{"formula": "an As vacancy with added 2 H near the interface of Al2O3 on Ga-terminated GaAs(001)", "case": "1.7 Å into the GaAs from interface 1, the upper cation-terminated (001) face of GaAs against Al2O3", "xc": "hybrid DFT (HSE06)", "remark": "one site in one model; includes a wider rearrangement of the stack; this method missed its lab check", "transition level above valence band of GaAs (+1/0) [eV]": 0.34, "transition level above valence band of GaAs (0/-1) [eV]": 0.42}